DFT results

gas-phase reaction Ti(NMe2)4 → Ti(NMe2)3 + NMe2 by a collision-limit estimate on ωB97M(2)//PBE0-D3(BJ) (remark: not checked against measurements) -> log10 of an upper bound on the high-pressure rate constant in s⁻¹ (200 °C) -18.0, log10 of an upper bound on the high-pressure rate constant in s⁻¹ (300 °C) -11.4, log10 of an upper bound on the high-pressure rate constant in s⁻¹ (400 °C) -6.8
SiCl2F2* → SiClF2* + Cl* on the Si/Ti-terminated C54-TiSi2(131) surface (lattice parameters a < b < c) by RPBE//rev-vdW-DF2 (remark: not checked against measurements) -> reaction energy (each species adsorbed separately) -1.92 eV
CpH adsorbed on Si-terminated hexagonal MoSi2(10-11) by rev-vdW-DF2 -> zero-point energy change on adsorption 0.06 eV, net Bader charge on the adsorbate -1.09 e, work function change on adsorption (one adsorbate per 1.07 nm²) -0.62 eV, highest harmonic wavenumber of the adsorbate 3106 cm-1
Si0.5Ge0.5(100)-(2×1) with its dimer atoms each bearing one Cl, etch step (*Ge)2GeCl2 + Cl2(g) → (*Ge)GeCl3 + *GeCl (Cl2 breaking the Ge-Ge back bond; once the site has reacted with 1 Cl2), at a site where one Ge atom starts bonded to Cl at 2.14, Cl at 2.25, Ge at 2.43, Ge at 2.53 Å, 1.22 nm² cell by transition-state theory on ωB97M-V//r²SCAN+rVV10 (remark: r2SCAN+rVV10 missed its lab check on barriers; a lower path may exist; includes the strain of a crowded layer; one random arrangement of the alloy) -> log10 of the rate of crossing the barrier in s⁻¹ (from the gas at 1 Torr, per free site, 25 °C) -3.3, log10 of the rate of crossing the barrier in s⁻¹ (from the gas at 1 Torr, per free site, 250 °C) -0.9, log10 of the rate of crossing the barrier in s⁻¹ (from the gas at 1 Torr, per free site, 600 °C) 0.6, log10 of the rate constant of crossing the barrier in s⁻¹ (from the adsorbed state, 25 °C) 3.4, log10 of the rate constant of crossing the barrier in s⁻¹ (from the adsorbed state, 250 °C) 6.9